Computed values

According to rev-vdW-DF2, the reaction Mo(NH3)(Cp)* → Mo(NH2)(Cp)* + H* on Mo/N-terminated β-Mo2N(001) (remark: this method puts whole depositions too far uphill) has an energy of reaction with all species adsorbed separately of -1.39 eV.

At the r2SCAN+rVV10//rev-vdW-DF2 level, CH3CH(CH3)O adsorbed on Si-terminated TiSi2(111) (Strukturbericht C54) (remark: the same calculation in rev-vdW-DF2 missed its lab check) shows a formation energy (gas-phase references: CH4, H2O, H2) of 1.17 eV.

According to LAK on r2SCAN geometries, a Zn atom (bonded to 4 O; 2.56 Å from the defect) at interstitial H (charge -1; as a hydroxyl; nearest metals Zn at 2.6 Å, In at 2.8 Å, In at 2.8 Å, Zn at 2.9 Å and Zn at 3.1 Å) in InGaZnO4 (amorphous, low density, 4.75 g/cm³) (remark: such values missed their lab check; a learned potential made the glass; it may ionize in a larger cell; metals trap two of the electrons, and in HSE06 such forms are almost never as stable as charge +1) has a C_Q(⁶⁷Zn) of -16.6 MHz.

According to PBE0-D3(BJ)//ωB97X-D3(BJ), the gas-phase dissociative ionization e⁻ + RhCp(PMe3) → Rh(PMe3) + Cp⁺ + 2 e⁻ (remark: not checked against measurements; a ground state's spin is unsure) has a reaction threshold energy from thermochemistry at 0 K of 11.19 eV.

According to PBEsol, (La, Al) co-substituted perovskite SrTiO3 (1 La on Sr sites and 1 Al on Ti sites per 4 formula units) (lowest-energy configuration found, (110) film under +2% biaxial strain, space group P1, pseudocubic axes with a ≤ b) (remark: not checked against measurements; functionals disagree on how polar it is; for one orientation of the dopants; omits the quantum motion that keeps real SrTiO3 non-polar; includes local shifts around the defects) has a mean Ti polar displacement along the a axis of 0.021 Å, a b component of the average Ti polar displacement of 0.052 Å and an average Ti polar off-centering along c of 0.005 Å.

At the CCSD(T)//ωB97X-D3(BJ) level, dissociative electron attachment to gas-phase HfO(OH)2 forming OH⁻ and HfO(OH) (remark: not checked against measurements) shows a reaction threshold energy from thermochemistry at 0 K of 3.40 eV.

According to HSE06, the C–Zn complex (CSi–ZnSi) in silicon (spin state with total moment 1 μB for defect charge -1 and 0 μB for defect charge -2) (remark: such values missed their lab check) has a reorganization energy in charge state -1, from the optimized geometry of charge state -2 of 0.14 eV, a dimensionless Huang–Rhys coupling constant S for the defect relaxing in charge state -1 from its charge -2 geometry of 6.2, an effective mode energy in charge state -1, one-dimensional -1/-2 configuration coordinate of 23 meV, a reorganization energy in charge state -2, from the optimized geometry of charge state -1 of 0.18 eV, a dimensionless Huang–Rhys coupling constant S for the defect relaxing in charge state -2 from its charge -1 geometry of 6.6 and an effective mode energy in charge state -2, one-dimensional -1/-2 configuration coordinate of 27 meV.

According to DD-r2SCAN, Si on Al's site next to interstitial N in wurtzite AlN (P63mc) (in its lowest form at each charge) (remark: not checked against measurements) has a lowest principal elastic dipole moment at charge +1 and E_F = E_v (positive sign: defect expands the lattice) of 1.5 eV, a median eigenvalue of P_ij for q = +1 and E_F = E_v (positive = lattice expansion) of 7.6 eV and a largest principal elastic dipole component, q = +1, Fermi level referenced to and set at the VBM (positive sign for lattice dilation) of 20.4 eV.

According to PBEsol, a 2-atom Ir cluster on Ru(0001), with a full layer of H in fcc hollows (energetically lowest form found, including reactive binding to the surface) (remark: the same calculation in r2SCAN+rVV10 missed its lab check; it reacts with the surface, and a lower structure may well be missing) has an energy gain per atom on clustering of isolated adatoms (positive if clustering is favorable) of 0.53 eV, an energy per atom relative to the bulk metal of 1.69 eV and an average binding energy per atom of the supported cluster, free-atom reference (positive = bound) of 6.69 eV.

According to LAK on r2SCAN geometries, an In atom (bonded to 5 O; to 6 O without the defect; 2.51 Å from the defect) (the lower in coupling of 2 such) at an O vacancy (charge +2; the missing O was bonded to 3 In and 2 Zn; nearest metals In at 2.5 Å, In at 2.5 Å, Zn at 2.5 Å, In at 2.6 Å and Zn at 2.7 Å) in amorphous InZnO_x (In/Zn = 1/5) (remark: such values missed their lab check, which had only other elements; a learned potential made the glass) has a ¹¹⁵In nuclear quadrupole coupling constant (C_Q) of 105 MHz.

According to r2SCAN on r2SCAN+rVV10 geometries, an unsupported 2-cation-layer (001) slab cleaved from ferroelectric o-ZrO2 (Pca21) (1 extra F⁻ on the positive face and 1 F in place of O on the negative per 27 Å² cell, polar c-axis, faces named by the as-cut polarization direction) (remark: not checked against measurements; the film left that phase as it relaxed, and what it became depends on the search) has an excess energy normalised to surface area, averaged over both sides, taking the crystal and free HF and H2O at 0 K as zero of 0.785 J/m2, a formation energy relative to bulk monoclinic P21/c and gas-phase HF and H2O at 0 K of 704.1 meV per cation and a vacuum level of the positively polarized surface relative to the negatively polarized surface of 0.87 eV.

According to B2GP-PLYP-D3(BJ)//ωB97X-D3(BJ), the gas-phase dissociation MePO3H2 → CH3PO2OH + H (parent molecule: methylphosphonic acid) (remark: not checked against measurements) has a BDE(0 K) of 4.79 eV.